Relaxed structures from a DFT study of S on Pt's site at the top of the slip by 1/6[11-2] on (111) in Pt (Fm-3m)

They can include metastable forms and reference structures, such as a clean host or a free molecule. Learned potentials proposed many of the starting structures, and made any amorphous part.

A guest at one site (Pt119S), relaxed in r2SCAN with the slip held:
120
Lattice="8.3613 -4.8274 0 0 9.6548 0 -0.1672 1.5126 22.8473" pbc="T T T"
Pt 5.576 -1.618 1.079
Pt 1.393 0.811 1.096
Pt 4.198 0.794 1.065
Pt 6.972 0.8 1.075
Pt 0.005 3.214 1.098
Pt 2.791 3.219 1.102
Pt 5.571 3.216 1.092
Pt 1.391 5.65 1.066
Pt 4.176 5.632 1.091
Pt 6.958 5.628 1.077
Pt -0.007 8.051 1.078
Pt 2.785 8.051 1.074
Pt 4.18 -0.825 3.346
Pt 6.975 -0.812 3.346
Pt -0.018 6.446 3.346
Pt 1.39 8.86 3.344
Pt 0.044 1.635 3.399
Pt 2.78 1.605 3.362
Pt 5.555 1.609 3.354
Pt 1.388 4.018 3.363
Pt 4.167 4.015 3.382
Pt 6.971 4.042 3.36
Pt 2.779 6.422 3.354
Pt 5.594 6.43 3.362
Pt 6.985 -2.422 5.599
Pt 2.79 -0.068 5.593
Pt 5.56 -0.03 5.61
Pt 8.306 0.036 5.594
Pt 4.103 2.354 5.649
Pt 6.9 2.427 5.623
Pt 2.699 4.792 5.649
Pt 5.549 4.812 5.641
Pt 1.362 7.244 5.609
Pt 4.161 7.176 5.624
Pt 0 9.67 5.597
S 1.754 2.625 6.276
Pt 1.419 0.794 7.829
Pt 0.004 3.245 7.832
Pt 5.571 -1.643 7.872
Pt 4.185 0.753 7.912
Pt 6.934 0.797 7.892
Pt 5.582 3.212 7.922
Pt 4.179 5.642 7.922
Pt 6.977 5.636 7.865
Pt 1.351 5.663 7.914
Pt 2.765 8.02 7.892
Pt -0.03 8.057 7.871
Pt 2.873 3.27 8.102
Pt 4.173 -0.831 10.199
Pt 6.952 -0.809 10.178
Pt 0.017 1.619 10.164
Pt 2.785 1.58 10.248
Pt 5.56 1.607 10.217
Pt 6.989 4.039 10.2
Pt -0.025 6.443 10.201
Pt 2.777 6.425 10.221
Pt 5.6 6.445 10.202
Pt 1.384 8.841 10.176
Pt 1.365 4.036 10.251
Pt 4.231 4.053 10.271
Pt 5.403 -1.703 12.542
Pt 8.191 -1.714 12.529
Pt 1.219 0.709 12.528
Pt 6.809 0.701 12.543
Pt 8.194 3.119 12.542
Pt 6.791 5.531 12.54
Pt 2.618 7.96 12.544
Pt 4.019 0.708 12.553
Pt 2.625 3.123 12.566
Pt 5.418 3.111 12.572
Pt 1.229 5.539 12.558
Pt 4.008 5.549 12.576
Pt 8.197 -3.313 14.833
Pt 4.017 -0.907 14.844
Pt 6.807 -0.905 14.839
Pt 2.619 1.508 14.844
Pt 8.191 1.518 14.847
Pt 1.224 3.929 14.849
Pt 6.799 3.93 14.847
Pt 1.225 8.758 14.837
Pt 5.408 1.504 14.851
Pt 4.01 3.926 14.862
Pt 2.613 6.345 14.858
Pt 5.41 6.339 14.85
Pt 6.805 -2.51 17.107
Pt 2.621 -0.099 17.105
Pt 5.409 -0.101 17.109
Pt 8.194 -0.093 17.114
Pt 1.23 2.319 17.111
Pt 4.013 2.314 17.116
Pt 6.797 2.318 17.111
Pt 2.619 4.733 17.126
Pt 5.406 4.73 17.118
Pt 8.194 4.735 17.103
Pt 1.223 7.149 17.112
Pt 4.014 7.141 17.116
Pt 5.41 -1.706 19.38
Pt 8.196 -1.704 19.382
Pt 1.226 0.707 19.377
Pt 4.012 0.705 19.376
Pt 6.798 0.708 19.382
Pt 2.619 3.122 19.388
Pt 5.405 3.123 19.383
Pt 8.191 3.123 19.376
Pt 1.225 5.535 19.388
Pt 4.016 5.536 19.392
Pt 6.805 5.538 19.379
Pt 2.62 7.947 19.378
Pt 5.411 1.508 21.645
Pt 1.225 8.76 21.643
Pt 8.195 -3.311 21.656
Pt 4.013 -0.903 21.651
Pt 6.804 -0.903 21.658
Pt 2.62 1.516 21.652
Pt 8.196 1.511 21.653
Pt 1.227 3.926 21.669
Pt 4.012 3.927 21.661
Pt 6.799 3.928 21.652
Pt 2.618 6.339 21.66
Pt 5.403 6.338 21.656

A guest at one site (Pt119S), relaxed in r2SCAN with the slip held:
120
Lattice="8.3613 -4.8274 0 0 9.6548 0 -0.1672 1.5126 22.8473" pbc="T T T"
Pt 5.574 -1.63 1.072
Pt 1.436 0.83 1.121
Pt 4.176 0.799 1.076
Pt 6.953 0.8 1.075
Pt 0.008 3.208 1.072
Pt 2.781 3.217 1.077
Pt 5.563 3.212 1.103
Pt 1.375 5.643 1.071
Pt 4.171 5.623 1.075
Pt 6.986 5.625 1.088
Pt 0.002 8.064 1.088
Pt 2.781 8.057 1.07
Pt 4.18 -0.878 3.323
Pt 6.951 -0.843 3.341
Pt 0.014 1.597 3.328
Pt 1.331 4.061 3.322
Pt 2.747 6.443 3.34
Pt 1.389 8.867 3.327
Pt 5.503 1.541 3.37
Pt 8.285 1.622 3.355
Pt 4.087 3.997 3.37
Pt 6.937 4.005 3.374
Pt 5.549 6.365 3.357
S 3.195 1.842 3.92
Pt 6.974 -2.449 5.607
Pt 5.581 -0.052 5.645
Pt 2.809 -0.002 5.556
Pt 1.403 2.434 5.554
Pt -0.026 4.821 5.625
Pt 2.746 4.86 5.645
Pt 4.162 7.221 5.625
Pt 1.364 7.261 5.606
Pt 0.01 9.661 5.6
Pt 6.97 2.408 5.661
Pt 5.571 4.833 5.662
Pt 4.243 2.451 5.812
Pt 5.583 -1.644 7.901
Pt 1.415 0.816 7.863
Pt 4.187 0.77 7.943
Pt 6.959 0.794 7.917
Pt 0 3.214 7.881
Pt 2.76 3.242 7.944
Pt 4.167 5.63 7.918
Pt 6.987 5.626 7.91
Pt 1.368 5.656 7.901
Pt 2.784 8.048 7.878
Pt 0.005 8.064 7.907
Pt 5.591 3.229 7.971
Pt 4.168 -0.82 10.204
Pt 6.94 -0.799 10.209
Pt 0.006 1.623 10.189
Pt 2.786 1.61 10.204
Pt 5.576 1.621 10.235
Pt 1.372 4.02 10.208
Pt 4.192 4.02 10.237
Pt 7.012 4.048 10.241
Pt -0.007 6.438 10.21
Pt 2.779 6.411 10.209
Pt 5.573 6.428 10.211
Pt 1.41 8.847 10.185
Pt 5.406 -1.7 12.54
Pt 8.196 -1.71 12.539
Pt 1.222 0.705 12.53
Pt 4.014 0.709 12.543
Pt 2.621 3.119 12.547
Pt 1.231 5.531 12.544
Pt 2.617 7.952 12.535
Pt 6.807 0.705 12.551
Pt 5.408 3.123 12.568
Pt 8.195 3.117 12.554
Pt 4.011 5.54 12.557
Pt 6.795 5.54 12.558
Pt 8.199 -3.315 14.841
Pt 4.014 -0.904 14.836
Pt 6.803 -0.906 14.839
Pt 2.621 1.512 14.842
Pt 5.407 1.508 14.846
Pt 8.192 1.512 14.844
Pt 1.226 3.929 14.844
Pt 2.616 6.344 14.842
Pt 5.407 6.34 14.848
Pt 1.227 8.757 14.836
Pt 4.012 3.929 14.854
Pt 6.8 3.927 14.853
Pt 6.804 -2.51 17.109
Pt 2.619 -0.097 17.104
Pt 5.405 -0.1 17.103
Pt 8.193 -0.097 17.109
Pt 1.228 2.319 17.109
Pt 4.012 2.317 17.113
Pt 6.798 2.317 17.111
Pt 2.619 4.731 17.112
Pt 5.409 4.731 17.119
Pt 8.198 4.733 17.109
Pt 1.223 7.145 17.103
Pt 4.013 7.143 17.105
Pt 5.406 -1.707 19.375
Pt 8.198 -1.709 19.383
Pt 1.228 0.712 19.382
Pt 4.013 0.712 19.375
Pt 6.804 0.702 19.369
Pt 2.621 3.123 19.39
Pt 5.406 3.122 19.383
Pt 8.193 3.121 19.377
Pt 1.228 5.533 19.376
Pt 4.012 5.536 19.382
Pt 6.797 5.533 19.38
Pt 2.618 7.957 19.366
Pt 8.184 -3.321 21.649
Pt 4.011 -0.893 21.643
Pt 5.423 1.502 21.634
Pt 8.199 1.506 21.645
Pt 2.619 6.359 21.633
Pt 1.218 8.758 21.649
Pt 6.802 -0.91 21.651
Pt 2.617 1.518 21.665
Pt 1.231 3.921 21.666
Pt 4.018 3.929 21.666
Pt 6.798 3.923 21.662
Pt 5.403 6.341 21.661

A guest at one site (Pt119S), relaxed in r2SCAN with the slip held:
120
Lattice="8.3613 -4.8274 0 0 9.6548 0 -0.1672 1.5126 22.8473" pbc="T T T"
Pt 5.567 -1.665 1.084
Pt 4.209 0.738 1.07
Pt 6.995 0.738 1.084
Pt -0.002 3.169 1.073
Pt 2.79 3.168 1.072
Pt 5.582 3.162 1.083
Pt 1.394 5.617 1.077
Pt 4.154 5.566 1.084
Pt 6.941 5.565 1.07
Pt 0.014 8.034 1.08
Pt 2.773 8.035 1.08
S 1.391 1.32 1.577
Pt 1.393 8.833 3.34
Pt 4.175 -0.822 3.352
Pt 6.958 -0.803 3.372
Pt -0.024 1.614 3.397
Pt 2.81 1.614 3.396
Pt 5.58 1.592 3.359
Pt 4.191 4.024 3.371
Pt 6.973 4.005 3.352
Pt 1.394 4.074 3.396
Pt -0.001 6.448 3.363
Pt 2.789 6.449 3.363
Pt 5.568 6.419 3.36
Pt 6.971 -2.412 5.64
Pt 2.783 -0.011 5.644
Pt 5.565 -0.003 5.642
Pt 4.178 2.415 5.638
Pt 6.958 2.413 5.641
Pt 5.583 4.825 5.642
Pt 4.191 7.241 5.642
Pt 0.004 9.644 5.644
Pt 1.393 2.428 5.67
Pt -0.008 4.838 5.652
Pt 2.796 4.838 5.652
Pt 1.394 7.233 5.653
Pt 5.562 -1.602 7.92
Pt 1.393 0.802 7.917
Pt 4.18 0.811 7.909
Pt 6.965 0.803 7.912
Pt -0.009 3.216 7.921
Pt 2.797 3.216 7.919
Pt 5.586 3.225 7.919
Pt 1.393 5.62 7.921
Pt 4.183 5.631 7.913
Pt 6.968 5.638 7.911
Pt 0.002 8.042 7.913
Pt 2.785 8.043 7.914
Pt 4.171 -0.801 10.217
Pt 6.963 -0.808 10.212
Pt 0 1.61 10.217
Pt 2.788 1.611 10.215
Pt 5.577 1.609 10.208
Pt 1.395 4.021 10.215
Pt 4.186 4.021 10.21
Pt 6.976 4.025 10.216
Pt 0.002 6.435 10.211
Pt 2.785 6.435 10.21
Pt 5.571 6.437 10.209
Pt 1.393 8.853 10.216
Pt 5.41 -1.707 12.546
Pt 4.014 0.708 12.548
Pt 6.801 0.709 12.543
Pt 5.404 3.12 12.545
Pt 8.192 3.123 12.546
Pt 1.227 5.537 12.547
Pt 4.013 5.535 12.543
Pt 6.799 5.535 12.547
Pt 2.623 7.949 12.547
Pt 8.195 -1.704 12.552
Pt 1.226 0.707 12.556
Pt 2.618 3.122 12.552
Pt 4.011 -0.9 14.843
Pt 6.798 -0.9 14.845
Pt 5.406 1.515 14.842
Pt 8.193 1.512 14.839
Pt 1.226 3.924 14.846
Pt 4.015 3.927 14.845
Pt 6.803 3.927 14.842
Pt 2.621 6.338 14.84
Pt 5.408 6.342 14.842
Pt 1.226 8.753 14.848
Pt 8.194 -3.315 14.85
Pt 2.62 1.512 14.85
Pt 6.8 -2.512 17.113
Pt 2.618 -0.091 17.118
Pt 5.41 -0.101 17.104
Pt 8.195 -0.099 17.106
Pt 1.226 2.317 17.123
Pt 4.014 2.315 17.112
Pt 6.804 2.316 17.106
Pt 2.619 4.728 17.107
Pt 5.404 4.727 17.104
Pt 8.195 4.736 17.118
Pt 4.01 7.144 17.107
Pt 1.226 7.153 17.101
Pt 5.398 -1.714 19.38
Pt 8.187 -1.711 19.388
Pt 1.226 0.721 19.408
Pt 4.025 0.701 19.374
Pt 6.804 0.702 19.377
Pt 2.627 3.116 19.388
Pt 5.416 3.114 19.38
Pt 8.197 3.133 19.382
Pt 4.01 5.529 19.377
Pt 6.789 5.528 19.374
Pt 1.227 5.554 19.353
Pt 2.617 7.96 19.382
Pt 5.403 1.503 21.65
Pt 8.196 1.511 21.641
Pt 1.226 3.926 21.614
Pt 2.618 6.338 21.641
Pt 3.999 -0.899 21.666
Pt 6.796 -0.918 21.652
Pt -0.148 1.528 21.693
Pt 2.601 1.527 21.694
Pt 4.017 3.91 21.651
Pt 6.814 3.928 21.665
Pt 5.411 6.33 21.65
Pt 1.226 8.777 21.668
